DFT results

rhombohedral ReAl31O48 (#146) by r2SCAN (remark: the magnetic order is undecided) => largest atomic moment 0.95 μB, magnetisation 0.03 T, lead of parallel spins over the best other order 0.0 meV per magnetic atom
orthorhombic AlGa2Ho6 (#71) by r2SCAN => shear modulus 41 GPa, Young's modulus 100 GPa
Y8Ge3Te4Se (R-3m) by r²SCAN+rVV10 => elongation of the equilibrium shape 1.01, flatness of the equilibrium shape 1, share of the equilibrium shape on its main form of face 99 %, mean surface energy of the equilibrium shape 0.80 J/m², formation energy of a 5 nm particle -1.369 eV per atom, sphericity of the equilibrium shape 0.81
triclinic Ti7Nb8C16Bi (#2) by r2SCAN => calculated band gap 0.00 eV
tetragonal InAg5Ba (#119) by r2SCAN => volume 21.9 Å³ per atom
orthorhombic WTaCsO6 (#74) by r²SCAN+rVV10 => energy of formation -2.77 eV per atom
AgCuHgSnSe4 (I-4), interstitial H by the study of a defect (r²SCAN, against HSE06's band edges) => defect's formation energy in mid-gap, under the growth that favours it 1.08 eV
tetragonal NbHfO4 (#109) by r²SCAN, Reuss's bound at 300 K => Reuss bulk modulus at 300 K by r2SCAN 228.6 GPa
monoclinic WBi4Si5O18 (#6) by r2SCAN => energy of formation -2.26 eV per atom
Li2Ag5Cd (Pbam), (041) surface by r2SCAN => work function 4.05 eV
clinopyroxene MgGeO3, neutral O vacancy defect (Vac_O) by r2SCAN => change of the net moment by a vacancy 0.00 μB
orthorhombic AlBa4Si3 (#25) by revTPSS => volume 32.6 Å³ per atom
tetragonal TbAsO4 (#141) by r2SCAN (remark: 4f moments left out) => net moment 0.00 μB per atom
tetragonal CuNi23Co8 (#123) by r2SCAN => energy of formation 0.03 eV per atom
trigonal Na2GeTeO6 (#163) by r2SCAN => energy of formation -1.67 eV per atom
Ga2Ge2O7 (C2/c) by r2SCAN => density 4.96 g/cm³, energy above competing phases 44 meV/atom, cohesive energy 4.89 eV/atom